{"compound": "orthorhombic GaAlBSb3", "space_group": "Imm2, no. 44", "method": "GGA-PBEsol", "elastic Debye temperature θD [K]": 296.4}
{"compound": "monoclinic SnGeS4", "space_group": "P21, no. 4", "method": "PET-MAD-S 1.6 (machine-learned potential)", "Hill shear modulus [GPa]": 8.04, "E_VRH [GPa]": 20.97, "frequency of the highest optical mode at Γ in the computed cell [cm^-1]": 423.0, "enthalpy of mixing ΔH_mix from the P21 end members SnS2 and GeS2 [meV/atom]": -15.25, "ν (Hill average)": 0.304, "polycrystalline longitudinal sound velocity [km/s]": 2.971}
{"compound": "trigonal Mo3SnS7Te", "space_group": "P3m1, no. 156", "method": "SCAN+rVV10", "volume [Å3/atom]": 20}
{"compound": "monoclinic Li2SrSnTe3Se", "space_group": "Cm, no. 8", "method": "LDA", "formation enthalpy [eV atom⁻¹]": -0.9}
{"compound": "tetragonal Ba2VO4", "space_group": "I4/mmm, no. 139", "method": "GGA-PBEsol", "formation enthalpy [eV atom⁻¹]": -2.8}
{"compound": "BeGeP2", "space_group": "I-42d", "method": "PET-OMAD-S (machine-learned potential)", "K0 [GPa]": 86}
{"compound": "tetragonal YRu2P2", "space_group": "I4/mmm, no. 139", "system": "with the lattice vectors of ScRu2P2", "method": "LDA", "mean density of states in a window of roughly ±0.2 eV centred on EF [states/eV per atom]": 0.362}
{"compound": "trigonal MgGeSnS3", "space_group": "P3m1, no. 156", "method": "PET-OMat-S (machine-learned potential)", "formation enthalpy [eV atom⁻¹]": -0.6}
{"compound": "monoclinic wolframite-type CuWO4", "space_group": "P2/c", "system": "+2% biaxial strain in the (010) plane", "method": "HSE06", "remark": "not the ground state; doubtful: two programs disagree under PBEsol", "unit-cell edge length b [Å]": 5.423, "lattice parameter c [Å]": 5.188, "nearest-neighbor distance averaged over all atoms [Å]": 1.857, "shortest W–neighbor distance in the first coordination shell [Å]": 1.764, "maximum first-shell bond length around tungsten [Å]": 2.127, "(010) out-of-plane strain [%]": -1.518}
{"compound": "hexagonal TaNi5", "space_group": "P-62m, no. 189", "system": "uniaxially strained by -3% along [0001]", "method": "GGA-PBEsol", "volume [Å3/atom]": 11}
{"compound": "rhombohedral SrNiCuSi", "space_group": "R3m, no. 160", "method": "PET-OMat-S (machine-learned potential)", "formation enthalpy [eV atom⁻¹]": -0.4}
{"compound": "trigonal CsLiCdO2", "space_group": "P3m1, no. 156", "method": "GGA-PBEsol", "theoretical energy band gap [eV]": 1.4}
{"compound": "orthorhombic MgCu", "space_group": "Cmcm, no. 63", "system": "with the lattice vectors of MgZn", "method": "r²SCAN", "mean density of states in a window of roughly ±0.2 eV centred on EF [states/eV per atom]": 0.344, "average Fermi velocity [10⁵ m/s]": 9.566, "free-carrier plasma energy averaged over all directions [eV]": 7.565, "orientation-averaged ρλ product [10⁻¹⁶ Ω m²]": 9.371}
{"compound": "monoclinic C2H3HgClN", "space_group": "P21/m, no. 11", "method": "optB86b-vdW", "theoretical energy band gap [eV]": 0.0}
{"compound": "trigonal In4Al2As3Sb3", "space_group": "P3m1, no. 156", "method": "GGA-PBEsol", "elastic stiffness constant C44 [GPa]": 21.69, "ν (Hill average)": 0.297, "hardness (Vickers, empirical estimate) [GPa]": 3.617, "polycrystalline longitudinal sound velocity [km/s]": 4.001, "transverse elastic wave velocity in the polycrystal [km/s]": 2.149, "elastic Debye temperature θD [K]": 231.4}
{"compound": "tetragonal HfSeH2", "space_group": "I4mm, no. 107", "method": "PET-OMat-S (machine-learned potential)", "elastic stiffness constant C44 [GPa]": 67.14, "ν (Hill average)": 0.188, "polycrystalline longitudinal sound velocity [km/s]": 4.578, "transverse elastic wave velocity in the polycrystal [km/s]": 2.837, "elastic Debye temperature θD [K]": 397.3}
{"compound": "Na3TeF", "space_group": "Pm-3m", "system": "-2.4% biaxial strain in the (001) plane", "method": "LDA", "remark": "without LO-TO splitting", "maximum zone-center phonon frequency (no LO-TO splitting) [cm^-1]": 312}
{"compound": "trigonal Sc2N", "space_group": "P-3m1, no. 164", "method": "GGA-PBEsol", "K0 [GPa]": 101}
{"compound": "GaSb", "experiment": "formation enthalpy -41.7 kJ/mol (ZnS type, 298 K)", "method": "RPA@r²SCAN", "formation enthalpy [eV atom⁻¹]": -0.2}
{"compound": "TiZrGe2As2", "space_group": "P4mm", "method": "GGA-PBEsol", "mean density of states in a window of roughly ±0.2 eV centred on EF [states/eV per atom]": 0.368, "Hill shear modulus [GPa]": 82.65, "E_VRH [GPa]": 202.6, "elastic stiffness constant C11 [GPa]": 235.0, "elastic stiffness constant C12 [GPa]": 72.81, "elastic stiffness constant C13 [GPa]": 62.34}
{"compound": "trigonal MgCu2ZnGa2", "space_group": "P-3m1, no. 164", "method": "r²SCAN", "volume [Å3/atom]": 15}
{"compound": "cubic Mg2La", "space_group": "Fd-3m, no. 227", "method": "r²SCAN", "remark": "without LO-TO splitting", "maximum zone-center phonon frequency (no LO-TO splitting) [cm^-1]": 297}
{"compound": "Ti3MoGe2", "space_group": "P4/mmm", "method": "mBEEF", "mean density of states in a window of roughly ±0.2 eV centred on EF [states/eV per atom]": 0.615}
{"compound": "InAlO3", "space_group": "R32", "method": "r²SCAN", "formation enthalpy [eV atom⁻¹]": -2.5}